crystal	space group	theory	remark	calculated smallest direct gap [eV]
Ag2ZnGeTe4	I-42m	hybrid DFT (HSE06)	doubtful	0.315